DFT results

HSE06 gives titanium-site magnesium in monoclinic TiMo2Al8 (Cm) (1/5 substitution) a ΔE_sub of 1.54 eV.